Calculated properties

monoclinic CsKWO<sub>2</sub>F<sub>4</sub> (Cm, #8), +3% biaxial strain in the (001) plane by rev-vdW-DF2 → energy relative to the unstrained cell 4.921 meV/atom, mean in-plane stress, positive in tension 1.427 GPa
MgGeP2O8 (C2/m), +2% uniaxial strain along [001] by r2SCAN+D3(BJ) → energy relative to the unstrained cell 1.544 meV/atom, uniaxial stress, positive in tension 2.349 GPa
cubic zinc sulphide, +2% uniaxial strain along [110] by PET-MAD-S 1.6 (machine-learned potential) → energy relative to the unstrained cell 1.988 meV/atom, uniaxial stress, positive in tension 1.719 GPa
orthorhombic SrPtO<sub>3</sub> (Imma, #74), +2% biaxial strain in the (100) plane, other dimensions held by r2SCAN → energy relative to the unstrained cell 12.63 meV/atom, mean in-plane stress, positive in tension 7.695 GPa
rhombohedral In<sub>5</sub>Ga<sub>2</sub>Sb<sub>3</sub>As<sub>4</sub> (R3m, #160), -2.4% uniaxial strain along [0001] by r2SCAN → energy relative to the unstrained cell 4.969 meV/atom, uniaxial stress, positive in tension -2.225 GPa
Rb4I3BrF4 (Amm2), +1.5% uniaxial strain along [001] by WC → energy relative to the unstrained cell 1.188 meV/atom, uniaxial stress, positive in tension 0.877 GPa
rhombohedral LiAuH<sub>2</sub> (R-3m, #166), -2% uniaxial strain along [11-20] by LDA → energy relative to the unstrained cell 0.735 meV/atom, uniaxial stress, positive in tension -1.095 GPa
NaCl-type tin monoselenide, -1.2% uniaxial strain along [110] by PBEsol → energy relative to the unstrained cell 0.711 meV/atom, uniaxial stress, positive in tension -0.720 GPa